DFT results

crystal & symmetry & case & theory & remark & result \\
\hline
niobium diboride & P6/mmm & chromium diffusion via vacancies, replacing niobium, with a niobium-site vacancy as its partner & DFT-r2SCAN & not checked against measurements; the ideal crystal is unstable in this method & solute-vacancy binding energy (positive if they attract) 0.00 eV \\
third transition state in the aqueous cleavage of the Si-Si bond of SiF3-SiH(SiH3)2 (a cluster model of silicon) by water & - & 3 further explicit waters, in pure water, associative path; at this point: Si-O breaks and H transfer & ωB97M-V/SMD//B3LYP-D4 & - & Si-Si Wiberg bond order (bond to the leaving group) 0.87; intrinsic atomic orbital charge on the central Si 1.67 e; intrinsic atomic orbital charge on the leaving Si -0.06 e \\
a-InGaZnO4 model prepared by cooling at 270 K/ps & - & O atom (neighbours Ga at 1.79 Å (which has 4 O), Zn at 1.95 Å (5 O), Zn at 1.96 Å (4 O)), sample 7, generated by quenching, no defect introduced, smeared by 1 eV, energy axis anchored to the peak position measured for ZnO & r2SCAN with a full core hole & such values missed their lab check; a learned potential made the glass & onset of the O K-edge absorption (where the cross-section reaches 0.25 Mb) 531.98 eV; centroid of the O K-edge absorption (over 528 to 548 eV) 538.40 eV; peak energy of the O K-edge absorption (1st of 2 peaks) 536.2 eV; peak energy of the O K-edge absorption (2nd of 2 peaks) 539.0 eV \\
transition state for the gas-phase protolysis reaction SiClF2CH3 + HF → SiClF3 + CH4 & - & S = 0 pathway & ωB97X-D3(BJ) & - & Si-C distance (breaking bond) 2.05 Å; Si-C Mayer bond order (breaking bond) 0.75; H-F distance (breaking bond) 1.21 Å; H-F Mayer bond order (breaking bond) 0.36; Si-F distance (forming bond) 1.87 Å; Si-F Mayer bond order (forming bond) 0.63 \\